DFT results

We ran transition-state theory on rev-vdW-DF2//r2SCAN+rVV10 on the reaction Ru(dmpd)* + H2 → RuH* + Hdmpd on amorphous WO3 with 4.1 OH per nm² (a model of tungsten's native oxide), carrying the product of O-H* + Ru(dmpd)2 → O-Ru(dmpd)* + Hdmpd (surface cell area 1.46 nm², p = 10 Pa) (remark: not checked against measurements; a structure isn't fully relaxed; one patch of a glass that a learned potential made; the precursor's own reaction is doubtful; the product can fall back, so it assumes a further step that takes 1 s) and found that its log10 of the site-normalized net reaction rate in s⁻¹ at 150 °C, with competing channels neglected is -8.9, its log10 of the site-normalized net reaction rate in s⁻¹ at 250 °C, with competing channels neglected is -9.3, its log10 of the site-normalized net reaction rate in s⁻¹ at 350 °C, with competing channels neglected is -9.6 and its log10 of the site-normalized net reaction rate in s⁻¹ at 450 °C, with competing channels neglected is -9.8.
When the reaction [C6H6N]* + Ru(dmpd)2 → dmpd* + [C6H6N]Ru(dmpd) (Ru(dmpd)2 = bis(2,4-dimethylpentadienyl)ruthenium) at a full inhibitor layer of aniline (bound by aniline → C6H6N* + ½ H2; 5.4 per nm²), less one molecule per cell, on pristine Cu(111) (surface cell area 1.48 nm², p = 10 Pa) is calculated with transition-state theory on r2SCAN+rVV10 (remark: not checked against measurements; a higher saddle may lie on the way; a surface atom is drawn up, over an unknown barrier; no saddle was found; the products lie above the transition state; with estimated vibrations), the log10 of the site-normalized net reaction rate in s⁻¹ at 150 °C, with competing channels neglected is -43.0, the log10 of the site-normalized net reaction rate in s⁻¹ at 250 °C, with competing channels neglected is -34.4 and the log10 of the site-normalized net reaction rate in s⁻¹ at 350 °C, with competing channels neglected is -28.6.
When pentakis(dimethylamido)tantalum adsorbed on a full inhibitor layer of butanethiol (bound by BuSH → C4H9S* + ½ H2; 6.1 per nm²), less one molecule per cell, on pristine W(110) (1.48 nm² supercell) is calculated with rev-vdW-DF2//r2SCAN+rVV10 (remark: not checked against measurements; the reference layer relaxed to a lower form), the energy change on adsorption of the intact molecule (negative if bound) is -0.58 eV.
When RuO4 adsorbed on a full inhibitor layer of (dimethylamino)dimethyl(octyl)silane (bound by SiMe2(nOct)(NMe2) + H* → SiC10H23* + C2H7N; 2.8 per nm²) on a-SiO2 with an OH site density of 4.1 sites/nm² (surface cell area 1.45 nm², p = 10 Pa) is calculated with transition-state theory on rev-vdW-DF2//r2SCAN+rVV10 (remark: not checked against measurements; one patch of a glass that a learned potential made; the slab has a lower form; with estimated vibrations), the log10 θeq of the intact molecule at 250 °C, neglecting reactions is -7.6.
When the reaction 2 C2H5S* → C4H10S* + S* at a full inhibitor layer of ethanethiol (bound by EtSH → C2H5S* + ½ H2; 5.0 per nm²) on bare TiN(100) slab (1.78 nm² supercell) is calculated with RPBE//r2SCAN+rVV10 (remark: r2SCAN+rVV10 missed its lab check on layers' densities and losses; other bonds change too; the products may lie far above their lowest places), the reaction energy to the adsorbed products is 0.55 eV.
When (cyclopentadienyl)tris(dimethylamido)zirconium adsorbed on a full inhibitor layer of butanethiol (bound by BuSH + OH* → C4H9S* + H2O; 3.3 per nm²), less one molecule per cell, on a-HfO2 with an OH site density of 6.7 sites/nm² (1.19 nm² supercell) is calculated with r2SCAN+rVV10 (remark: one patch of a glass that a learned potential made), the shortest nitrogen–hydrogen distance, from the molecule to the surface is 1.75 Å, the z(Zr, precursor) − z(top heavy atom, undisturbed layer) is 1.6 Å and the net charge of the adsorbed molecule by Bader charge analysis is 0.07 e.
We ran transition-state theory on rev-vdW-DF2//r2SCAN+rVV10 on the reaction Mo(CO)5* + H2 → Mo(CO)4(H2)* + CO on wurtzite CoO(0001) with 5.7 bridging OH per nm² (a model of cobalt's native oxide), carrying the product of Mo(CO)6 → Mo(CO)5* + CO (surface cell area 1.40 nm², p = 10 Pa) (remark: not checked against measurements; this method nearly closes the oxide's gap) and found that its Ea for desorption of the gaseous product (Arrhenius, 250 °C) is 0.83 eV and its base-10 logarithm of the product desorption rate constant in s⁻¹ at 250 °C is 8.2.
We ran transition-state theory on r2SCAN+rVV10 on bis(ethylbenzene)molybdenum adsorbed on 4H-SiC(0001) with 1 ML of OH (one atop each surface Si) (0.98 nm² supercell) (remark: not checked against measurements; an electron probably moves on adsorption; on the hexagonally stacked one of this polytype's two terraces) and found that its Arrhenius Ea for molecular desorption at 250 °C is 0.80 eV, its log10 of the desorption prefactor of the molecularly adsorbed species in s⁻¹ at 250 °C is 18.1, its log10[k_des,mol (s⁻¹)] at 150 °C is 8.6, its log10[k_des,mol (s⁻¹)] at 250 °C is 10.4, its log10[k_des,mol (s⁻¹)] at 350 °C is 11.6 and its log10[k_des,mol (s⁻¹)] at 450 °C is 12.5.
When the reaction Ru(acac)(CO)2* + H2 → RuH(CO)2* + Hacac on amorphous MoO3 with 4.1 OH per nm² (a model of molybdenum's native oxide), carrying the product of O-H* + Ru(acac)2(CO)2 → O-Ru(acac)(CO)2* + Hacac (surface cell area 1.46 nm², p = 10 Pa) is calculated with transition-state theory on r2SCAN+rVV10 (remark: not checked against measurements; a lower path may exist; one patch of a glass that a learned potential made; the precursor's own reaction is doubtful), the Arrhenius Ea of the reaction from the adsorbed state at 250 °C is 1.88 eV, the log10(A / s⁻¹) for the reaction from the adsorbed state at 250 °C is 11.8, the lg(k/s⁻¹) for the reaction starting from the adsorbed state, 250 °C is -6.4, the base-10 logarithm of the reverse rate coefficient in s⁻¹ at 250 °C is -5.6 and the log10 of the reaction probability at 250 °C is -19.3.
When MoCl5 adsorbed on a full inhibitor layer of 3-hexyne (bound by hexyne → C6H9* + ½ H2; 3.2 per nm²), less one molecule per cell, on distorted cubic TaN(100), bare (1.54 nm² supercell) is calculated with transition-state theory on optB88-vdW//r2SCAN+rVV10 (remark: not checked against measurements; its electronic state is in doubt; the ideal slab's distortion is peculiar to this cell; with estimated vibrations), the Arrhenius Ea for molecular desorption at 400 °C is 5.82 eV, the log10[k_des,mol (s⁻¹)] at 250 °C is -36.5, the log10[k_des,mol (s⁻¹)] at 400 °C is -24.0 and the log10[k_des,mol (s⁻¹)] at 550 °C is -16.0.
We ran transition-state theory on HSE06-D3(BJ)//r2SCAN+rVV10 on the reaction O-H* + Ru(EtCp)2 → O-Ru(EtCp)* + EtCpH (Ru(EtCp)2 = bis(ethylcyclopentadienyl)ruthenium) at a full inhibitor layer of (dimethylamino)trimethylsilane (bound by SiMe3(NMe2) + H* → SiC3H9* + C2H7N; 3.3 per nm²), less one molecule per cell, on Si-OH/Ge-H-terminated Si0.5Ge0.5(100), every dimer having OH on its Si and H on its Ge, on alternate sides of the row (surface cell area 1.22 nm², p = 10 Pa) (remark: not checked against measurements; one random arrangement of the alloy; with estimated vibrations) and found that its log10 of the site-normalized net reaction rate in s⁻¹ at 150 °C, with competing channels neglected is -21.6, its log10 of the site-normalized net reaction rate in s⁻¹ at 250 °C, with competing channels neglected is -17.9 and its log10 of the site-normalized net reaction rate in s⁻¹ at 350 °C, with competing channels neglected is -15.3.
We ran optB88-vdW//r2SCAN+rVV10 on the reaction Hf(NMe2)4 → Hf(NMe2)3* + NMe2* (Hf(NMe2)4 = tetrakis(dimethylamido)hafnium) at a full inhibitor layer of aniline (bound by aniline → C6H6N* + ½ H2; 3.3 per nm²) on bare Ru(10-10) (0.92 nm² cell) (remark: not checked against measurements; crowded by its periodic images; its electronic state is in doubt; r2SCAN+rVV10's magnetism here may be an artefact; the inhibitors move aside, over an unknown barrier) and found that its activation barrier relative to the adsorbed state is 2.95 eV.
We ran transition-state theory on r2SCAN+rVV10 on the reaction O-H* + Hf(NMe2)4 → O-Hf(NMe2)3* + HNMe2 (with further changes of bonds; Hf(NMe2)4 = tetrakis(dimethylamido)hafnium) on GaN(0001) with a mixed 3:1 OH:H2O termination, one group on every top Ga atom (surface cell area 1.05 nm², p = 10 Pa) (remark: this method missed its lab check on sticking probabilities; a lower path may exist; a lower, reacted state exists; other bonds change too; the polar slab has an unscreened field; the slab has a lower form) and found that its log10 of the site-normalized net reaction rate in s⁻¹ at 150 °C, with competing channels neglected is 3.3, its log10 of the site-normalized net reaction rate in s⁻¹ at 250 °C, with competing channels neglected is 1.5, its log10 of the site-normalized net reaction rate in s⁻¹ at 350 °C, with competing channels neglected is 0.3 and its log10 of the site-normalized net reaction rate in s⁻¹ at 450 °C, with competing channels neglected is -0.6.
We ran transition-state theory on ωB97M-V//r2SCAN+rVV10 on the reaction Hf(OtBu)4 → Hf(OtBu)3* + OtBu* (Hf(OtBu)4 = tetrakis(tert-butoxo)hafnium) on amorphous Al2O3 slab terminated by 7.2 F per nm² (surface cell area 2.22 nm², p = 10 Pa) (remark: r2SCAN+rVV10 missed its lab check on sticking probabilities; a higher saddle may lie on the way; an unconfirmed saddle; includes a rearrangement of the surface; one patch of a glass that a learned potential made; the slab has a lower form; with estimated vibrations) and found that its log10 of the site-normalized net reaction rate in s⁻¹ at 150 °C, with competing channels neglected is 4.1, its log10 of the site-normalized net reaction rate in s⁻¹ at 250 °C, with competing channels neglected is 4.0, its log10 of the site-normalized net reaction rate in s⁻¹ at 350 °C, with competing channels neglected is 4.0 and its log10 of the site-normalized net reaction rate in s⁻¹ at 450 °C, with competing channels neglected is 4.0.
When the reaction N-H* + HfCl4 → N-HfCl3* + HCl at a full inhibitor layer of (3-aminopropyl)triethoxysilane (bound by APTES → SiC9H22NO3* + H*; 1.7 per nm²), less one molecule per cell, on amorphous Si3N4 surface with 4.3 NH2 nm⁻² and 4.3 NH nm⁻² (surface cell area 1.16 nm², p = 10 Pa) is calculated with transition-state theory on ωB97M-V//r2SCAN+rVV10 (remark: not checked against measurements; an unconfirmed saddle; its edge-sharing tetrahedra may be unusually reactive; one patch of a glass that a learned potential made; the slab has a lower form; with estimated vibrations), the Arrhenius Ea of the reaction from the adsorbed state at 250 °C is 0.74 eV, the lg(k/s⁻¹) for the reaction starting from the adsorbed state, 250 °C is 6.0, the base-10 logarithm of the reverse rate coefficient in s⁻¹ at 250 °C is 12.4 and the log10 of the reaction probability at 250 °C is 0.0.
We ran rev-vdW-DF2//r2SCAN+rVV10 on tris(acetylacetonato)ruthenium adsorbed on clean C54-TiSi2(001) surface (1.57 nm² supercell) (remark: not checked against measurements; crowded by its periodic images; the adsorbed molecule has a nearly broken bond; the slab has a lower form) and found that its energy change on adsorption of the intact molecule (negative if bound) is -6.41 eV.
We ran transition-state theory on optB88-vdW//r2SCAN+rVV10 on the reaction Ru(CO)3(chd·H)* + H2 → RuH(CO)3(chd·H)* + H* (with that H on an atom that held the fragment) on amorphous TiO2 with 4.1 OH per nm², carrying the product of O-H* + Ru(chd)(CO)3 → O-Ru(CO)3(chd·H)* (surface cell area 1.46 nm², p = 10 Pa) (remark: not checked against measurements; one patch of a glass that a learned potential made; the product can fall back, so it assumes a further step that takes 1 s; the saddle may be that of another motion; with estimated vibrations) and found that its log10 of the site-normalized net reaction rate in s⁻¹ at 150 °C, with competing channels neglected is -14.7, its log10 of the site-normalized net reaction rate in s⁻¹ at 250 °C, with competing channels neglected is -13.9, its log10 of the site-normalized net reaction rate in s⁻¹ at 350 °C, with competing channels neglected is -13.5 and its log10 of the site-normalized net reaction rate in s⁻¹ at 450 °C, with competing channels neglected is -13.1.